Computed values

clean Si(111)-2×2 with adatoms, band of the symmetric Si-H stretch of SiH2 bonded to Cl and Si (one mode per cell) at the reacting site after the step SiH2Cl2(g) → SiH2Cl* + Cl* (at an adatom and the nearest rest atom (bare Si and bare Si)), in-plane cell area of 1.5 nm²; rev-vdW-DF2 (remark: the product may have lower forms); bond length averaged over the stretching bonds: 1.496 Å
a-SiO₂ (4.1 OH/nm²), band of the antisymmetric N-C stretch of CH3 bonded to N (mixed with the rock of CH3 bonded to N; one mode per cell) at the reacting site after the step O-H* + O-Hf(C5H5)(NMe2)2* → (O)2Hf(C5H5)(NMe2)* + HNMe2 (earlier: HfCp(NMe2)3 binds at O-H and loses NMe2 as HNMe2), in-plane cell area of 1.5 nm²; PBEsol (remark: one small patch, and a learned potential made the glass; the product may have lower forms); bond length averaged over the stretching bonds: 1.460 Å
hydroxylated wurtzite ZnO(0001) (5.6 bridging OH/nm²), band of the Mo-O stretch of OH bonded to Mo and Zn (mixed with the skeletal bend at Zn bonded to four O; bend of OH bonded to three Zn; one mode per cell) at the reacting site after the step O-H* + MoO2Cl2 → O-MoO2Cl* + HCl, in-plane cell area of 1.1 nm²; PBEsol (remark: the slab has an unscreened polarization field; the product may have lower forms); bond length averaged over the stretching bonds: 2.042 Å
AlN(0001) with a full mixed monolayer on the first-layer Al atoms (75% NH₂, 25% NH₃), band of the Al-N stretch of NH2 bonded to Al (mixed with the motion of the slab's own bonds; the higher in wavenumber of 2 such; one mode per cell), in-plane cell area of 1.0 nm²; rev-vdW-DF2 (remark: the slab has an unscreened polarization field); bond length averaged over the stretching bonds: 1.869 Å
clean GaN(0001)-2×2 with Ga adatoms, band of the Ga-O stretch of OH bonded to Ga (one mode per cell) at the reacting site after the step H2O(g) → OH* + H* (at an adatom and the nearest rest atom (bare Ga and bare Ga)), 1.0 nm² cell; PBEsol (remark: the product may have lower forms); bond length averaged over the stretching bonds: 1.818 Å
β-Si₃N₄(0001) with NH₂ and NH coverages of 6.0 and 6.0 nm⁻², band of the antisymmetric Mo-F stretch of F bonded to Mo (2 modes per cell) at the reacting site after the step N-MoF5* + N2H4 → N-MoF4(NHNH2)* + HF (earlier: MoF6 binds at N-H and loses F as HF; one surface proton had also moved), in-plane cell area of 1.5 nm²; r2SCAN+rVV10 (remark: the product may have lower forms); bond length averaged over the stretching bonds: 1.963 Å; interatomic force constant along the bond axis, from the Cartesian Hessian: 11.6 eV/Å²
otherwise hydrogen-terminated Ge(110) surface, band of the Ge-H stretch of GeH bonded to four Ge (one mode per cell) at the reacting site after the step GeH3* → GeH* + H2(g) (at two bonded surface atoms (Ge-GeH3 and Ge-H)), in-plane cell area of 1.4 nm²; PBEsol (remark: the product may have lower forms); bond length averaged over the stretching bonds: 1.556 Å
hydroxyl-bearing (111) face of In₂O₃ (bixbyite structure) with 3.4 OH per nm² in bridging sites, band of the O-H stretch of OH bonded to three In (3 modes per cell), in-plane cell area of 1.8 nm²; PBEsol; bond length averaged over the stretching bonds: 0.974 Å
H-covered 4H-SiC(0001), band of the Si-H stretch of SiH bonded to three C (one mode per cell) at the reacting site before the step SiH3(g) + H* → SiH4(g) (at a surface Si atom), 1.0 nm² cell; rev-vdW-DF2; bond length averaged over the stretching bonds: 1.503 Å
bare (0001)-oriented Ru, band of the symmetric Ru-N stretch of NH2 bonded to two Ru (mixed with the skeletal bend at Ru bonded to N and 9 Ru; one mode per cell) at the reacting site after the step NH3 → NH2* + H* (NH3 dissociates at a bond to H), in-plane cell area of 1.0 nm²; PBEsol (remark: the product may have lower forms); bond length averaged over the stretching bonds: 2.085 Å
hydroxyl-terminated beta-Ga₂O₃(010) with 5.8 terminal and 5.8 bridged OH per nm², band of the O-H stretch of hydrogen-bonded OH bonded to Ga (2 modes per cell), in-plane cell area of 1.4 nm²; r2SCAN+rVV10; bond length averaged over the stretching bonds: 0.975 Å; hydrogen-bonded H···O separation: 1.91 Å
hydroxyl-covered α-Al₂O₃(0001) with terminal OH at 5.1/nm² and bridge-bonded OH at 5.1/nm², band of the O-H stretch of OH bonded to three Al (7 modes per cell), in-plane cell area of 1.4 nm²; rev-vdW-DF2; bond length averaged over the stretching bonds: 0.984 Å